Task: estimate the r2SCAN+rVV10 result for the band of the rock of GeH2 bonded to Ge (mixed with the rock of GeH2 bonded to two Ge; one mode per cell) at the reacting site after the step Ge2H6(g) → Ge2H5* + H* (at neighbouring atoms of two dimers in one row (bare Si and bare Ge)) on clean, 2×1-reconstructed (001) face of silicon (2.4 nm² cell) (remark: not checked against measurements; the product may have lower forms).
Answer: integrated IR absorption intensity per cell, polarised along the surface normal 0.0 km/mol

Task: estimate the r²SCAN result for a substitutional yttrium impurity at the zirconium site complexed with the hydrogen interstitial (Y_Zr–H_i) in hafnium zirconate [Pc] (net spin 1 μB at charge -1 and 0 μB at charge -2, in a metastable form at charge -2) (remark: one charge is never the lowest (negative U); such energies were too low in their lab check).
Answer: Franck-Condon photoionization energy for electron release from charge -2 4.20 eV

Task: estimate the r2SCAN on HSE06 geometries result for a substitutional ruthenium impurity at the zinc site (Ru_Zn) in zinc monoxide (charge 0, spin 2, about Cs symmetry, nucleus: O with 4 Zn at 1.96 to 1.98 Å, 5.0 Å from the atom with the most spin, mean of 4 alike) (remark: in a test radical the isotropic part was over 25% off the all-electron value).
Answer: isotropic ¹⁷O hyperfine constant A_iso -1.09 MHz and anisotropic ¹⁷O hyperfine coupling constant b (A∥ = a + 2b) -0.17 MHz

Task: estimate the LAK on r2SCAN geometries result for an O atom (bonded to 3 Ga at 1.86 to 1.90 Å) in amorphous gallium zinc oxide with an atomic Ga:Zn ratio of 2:1 (defect-free, quenched sample 7) (remark: such values missed their lab check; a learned potential made the glass).
Answer: ¹⁷O quadrupole coupling constant (C_Q) 5.32 MHz

Task: estimate the rev-vdW-DF2 result for the loss of one H atom from adsorbed CH3OH to the Ir(111) surface, leaving CH2OH* and H*, at a CO precoverage of 7.8 per nm² (1.03 nm² cell) (remark: this method missed its lab check on clean surfaces' barriers; the layer rearranges into a higher form than its reference, and a lower one may exist).
Answer: energy barrier for the surface reaction from the adsorbed initial state 1.00 eV, reverse Ea relative to isolated adsorbed products 0.99 eV, apparent activation barrier, referenced to the gas-phase reactant 0.59 eV and ETS(covered) − ETS(clean), both relative to the gas phase 0.58 eV

Q: What does DD-r2SCAN give for Co on Al's site in wurtzite AlN [P63mc] (net spin 4 μB at charge 0 and 3 μB at charge -1) (remark: such barriers missed their lab check, and real ones can be far lower)?
A: The hole capture barrier from Marcus theory (initial charge state -1) is 1.15 eV.

Q: What does r2SCAN+rVV10 give for the band of the Hf-O stretch of OH bonded to Hf (one mode per cell) at the reacting site before the step O-H* + Si2Cl6 → O-Si(SiCl3)Cl2* + HCl (SiCl3 = trichlorosilyl) on OH-covered monoclinic HfO2(-111) (2.3 terminal OH nm⁻², 2.3 bridging OH nm⁻²) (1.3 nm² cell) (remark: not checked against measurements; less sure, as it couples to atoms that were held)?
A: The integrated IR absorption intensity per cell, polarised along the surface normal is 26 km/mol.

Task: estimate the r2SCAN with semicore states result for a Zn atom (bonded to 4 O at 1.94 to 2.12 Å) in amorphous In-Ga-Zn-O (In:Ga:Zn = 3:2:1) (defect-free, quenched sample 3) (remark: such values missed their lab check; a learned potential made the glass; the sign means little, as η is near 1).
Answer: C_Q(⁶⁷Zn) -25.8 MHz

Task: estimate the r²SCAN result for the bromine interstitial (Br_i) in molybdenum mononitride [Pnma] (Br takes a site of N and pushes that atom out, under 1 bar each of HBr and H2, if no compound forms) (remark: not checked against measurements; the defect's cell may have distorted, which slightly raises its energy; the small cell strains the interstitial, raising its energy).
Answer: common logarithm of the equilibrium Br-to-host atom ratio in solid solution at 100 °C -120.7, common logarithm of the equilibrium Br-to-host atom ratio in solid solution at 400 °C -69.4 and common logarithm of the equilibrium Br-to-host atom ratio in solid solution at 800 °C -45.5

Q: What does PBE0-D3(BJ) on r2SCAN+rVV10 geometries give for the reaction S-S + H2O → S-OH + H-S of one molecule with one S-S bond in amorphous-phase GeS2 (at one 2.06 Å bond picked as typical, with the attacked S bonded to 1 S and 1 Ge, and the leaving S to 1 S and 1 Ge at an angle of 102° to the bond) (remark: the same calculation in r2SCAN+rVV10 missed its lab check on reaction energies; a learned potential made the glass)?
A: The energy of the product minus that of the free molecule plus the empty glass is 0.74 eV.

Task: estimate the rev-vdW-DF2 result for N2O* → N2* + O* on Cp-precovered Ru(0001) (1.9 Cp/nm²) (1.59 nm² cell) (remark: this method missed its lab check on clean surfaces' barriers; the clean surface's value is doubtful; the clean surface's cell may differ in width).
Answer: ETS(covered) − ETS(clean), both relative to the gas phase -0.16 eV

Q: What does RPBE on r2SCAN+rVV10 geometries give for single Zr atom on freestanding pristine monolayer PtSe2 in the 1T phase (remark: the same calculation in r2SCAN+rVV10 missed its lab check; at its deepest site the atom has taken the place of one Pt, which it pushed off)?
A: The binding energy at the most stable site, relative to the free atom (positive = bound) is 6.74 eV.

Task: estimate the B2GP-PLYP-D3(BJ)//ωB97X-D3(BJ) result for the gas-phase ion-pair formation e⁻ + Mn(NH2)(CO)3 → Mn(CO)3⁺ + NH2⁻ + e⁻ (remark: not checked against measurements).
Answer: thermochemical reaction threshold ΔE(0 K) 10.10 eV

Task: estimate the transition-state theory with Eckart tunneling on ωB97M-V//ωB97X-D3(BJ) result for the gas-phase ligand exchange GeH(CH2CH3)3 + Zn(C2H5)2 → Ge(CH2CH3)4 + ZnH(C2H5) (remark: not checked against measurements).
Answer: log₁₀ reaction probability per collision (100 °C, high-pressure limit) -26.3, log₁₀ reaction probability per collision (200 °C, high-pressure limit) -22.2, log₁₀ reaction probability per collision (300 °C, high-pressure limit) -19.5 and log₁₀ reaction probability per collision (400 °C, high-pressure limit) -17.6

Task: estimate the HSE06 on r2SCAN geometries result for a Zn atom (bonded to 5 O; 3.36 Å from the defect) at interstitial H (charge +1; as a hydroxyl; nearest metals In at 2.5 Å, In at 2.6 Å, In at 2.6 Å, In at 2.7 Å and In at 3.2 Å) in amorphous In-Ga-Zn-O (In:Ga:Zn = 10:1:1) (remark: such values missed their lab check; a learned potential made the glass).
Answer: C_Q(⁶⁷Zn) -17.0 MHz

Q: What does rev-vdW-DF2 give for the reaction Mo((CH3)3CN)2(N(CH3)2)2* → Mo((CH3)3CN)2(CH3NCH2)(N(CH3)2)* + H* on Mo(321) precovered with 1.8 (CH3)3CN per nm² (1.67 nm² cell) (remark: this method missed its lab check on clean surfaces' barriers; it may split as it lands)?
A: The energy barrier for the surface reaction from the adsorbed initial state is 0.62 eV.